Relaxed structures from a DFT study of Mn on Ga's site next to interstitial Be in GaN (P63mc)

They can include metastable forms, forms that only their symmetry keeps from distorting, and reference structures, such as a clean host or a free molecule. Many lattices were held, and may come from another functional. Learned potentials proposed many of the starting structures, and made any amorphous part.

A supercell with the defect (1 Be, 77 Ga, 1 Mn and 78 N atoms, charge +1, net moment 5 μB), relaxed in HSE06:
157
Lattice="11.1438 -2.7574 5.1846 -1.592 -8.2721 10.3692 6.3679 -5.5148 -10.3692" pbc="T T T"
N 7.965 -6.43 -8.411
Ga 6.365 -7.334 -7.784
N 9.53 -7.361 -5.821
N 12.661 -7.384 -5.834
N 6.357 -7.344 -5.826
N 4.765 -4.596 -5.777
Ga 6.373 -9.183 -5.202
Ga 4.77 -6.432 -5.171
Ga 7.949 -6.441 -5.168
Ga 11.095 -6.442 -5.175
N 6.377 -9.187 -3.238
N 9.549 -9.194 -3.226
N 12.728 -9.189 -3.229
N 15.916 -9.157 -3.248
N 4.774 -6.436 -3.22
N 7.953 -6.441 -3.217
N 11.134 -6.439 -3.225
N 14.302 -6.445 -3.182
N 3.181 -3.678 -3.217
N 6.374 -3.676 -3.224
Ga 4.788 -10.091 -2.678
Ga 7.962 -10.12 -2.595
Ga 11.138 -10.115 -2.588
Ga 14.33 -10.097 -2.603
Ga 6.362 -7.352 -2.586
Ga 9.54 -7.36 -2.583
Ga 12.703 -7.368 -2.55
Ga 4.78 -4.59 -2.594
Ga 7.963 -4.597 -2.595
Ga 15.919 -7.348 -2.535
N 6.544 -12.966 -0.707
N 4.605 -10.123 -0.684
N 7.929 -10.126 -0.638
N 11.134 -10.107 -0.633
N 14.325 -10.097 -0.648
N 6.343 -7.387 -0.632
N 9.542 -7.361 -0.631
N 12.724 -7.352 -0.615
N 3.168 -7.27 -0.644
N 4.789 -4.593 -0.639
N 7.959 -4.612 -0.638
N 11.148 -4.602 -0.645
N 3.213 -1.872 -0.637
Ga 8.01 -11.975 -0.003
Ga 11.164 -11.944 -0.01
Ga 14.337 -11.935 -0.033
Ga 6.329 -9.228 -0.004
Ga 9.533 -9.196 0.003
Ga 12.728 -9.191 0.004
Ga 7.948 -6.451 0.002
Ga 4.792 -6.404 0.007
Ga 11.131 -6.435 0.01
Ga 14.321 -6.434 0.023
Ga 3.196 -3.687 0.002
Ga 6.377 -3.674 -0.006
Ga 9.553 -3.691 -0.019
Ga 1.638 -0.945 -0.003
Ga 3.189 -8.987 0.11
Mn 5.014 -12.084 0.174
N 14.324 -11.931 1.926
N 6.345 -9.204 1.944
N 9.549 -3.687 1.945
N 9.548 -14.708 1.951
N 7.966 -11.956 1.961
N 11.144 -11.944 1.96
N 3.183 -9.165 2.003
N 9.542 -9.194 1.957
N 12.729 -9.186 1.957
N 1.591 -6.422 1.957
N 4.774 -6.433 1.957
N 7.952 -6.438 1.956
N 11.134 -6.431 1.96
N 3.186 -3.679 1.955
N 6.368 -3.678 1.952
N 4.779 -11.947 2.153
Ga 12.728 -12.859 2.508
Ga 9.552 -12.876 2.59
Ga 7.951 -10.119 2.589
Ga 11.139 -10.102 2.588
Ga 14.322 -10.094 2.582
Ga 6.363 -7.359 2.592
Ga 9.546 -7.354 2.592
Ga 3.182 -7.318 2.631
Ga 12.73 -7.344 2.594
Ga 1.587 -4.579 2.59
Ga 4.775 -4.594 2.593
Ga 7.954 -4.6 2.587
Ga 11.151 -4.592 2.587
Ga 3.18 -1.842 2.592
Ga 6.355 -1.844 2.575
Ga 6.387 -12.878 2.652
Ga 4.777 -10.109 2.653
Be 14.376 -13.812 4.368
N 14.254 -15.467 4.498
N 12.892 -12.955 4.532
N 9.589 -12.877 4.549
N 7.965 -10.111 4.546
N 11.164 -10.13 4.546
N 9.558 -7.351 4.546
N 6.378 -7.346 4.546
N 12.721 -7.323 4.548
N 1.589 -4.592 4.541
N 4.765 -4.608 4.546
N 7.972 -4.562 4.545
N 11.137 -4.552 4.542
N 6.397 -12.876 4.596
N 1.598 -10.114 4.557
N 4.782 -10.089 4.594
N 3.185 -7.348 4.564
Ga 11.166 -11.958 5.182
Ga 4.785 -11.945 5.189
Ga 7.982 -11.944 5.199
Ga 3.183 -9.185 5.207
Ga 6.381 -9.182 5.202
Ga 9.555 -9.193 5.181
Ga 12.712 -9.14 5.193
Ga 1.592 -6.428 5.182
Ga 4.78 -6.44 5.193
Ga 7.971 -6.42 5.18
Ga 11.132 -6.402 5.182
Ga 3.178 -3.683 5.188
Ga 6.344 -3.706 5.189
Ga 9.558 -3.62 5.173
Ga 12.563 -14.811 5.292
N 11.165 -11.96 7.122
N 7.973 -11.949 7.148
N 9.56 -9.191 7.134
N 1.605 -6.429 7.123
N 4.783 -6.433 7.141
N 7.967 -6.422 7.133
N 11.141 -6.415 7.135
N 3.183 -9.189 7.152
N 6.38 -9.187 7.151
Ga 9.558 -12.874 7.776
Ga 12.737 -12.868 7.805
Ga 1.594 -10.112 7.784
Ga 4.78 -10.11 7.772
Ga 7.968 -10.11 7.777
Ga 11.15 -10.11 7.771
Ga 0.03 -7.369 7.762
Ga 3.191 -7.352 7.779
Ga 6.376 -7.346 7.771
Ga 9.557 -7.348 7.766
N 4.785 -10.114 9.725
N 7.966 -10.117 9.732
N 11.151 -10.118 9.721
N 3.235 -7.357 9.731
N 9.559 -7.353 9.725
N 6.384 -7.347 9.726
Ga 6.368 -9.191 10.336
Ga 9.563 -9.196 10.349
Ga 11.145 -11.955 10.366
Ga 3.194 -9.196 10.361
N 11.146 -11.962 12.307
N 6.353 -9.19 12.295
N 9.559 -9.195 12.313
Ga 7.947 -10.13 12.874
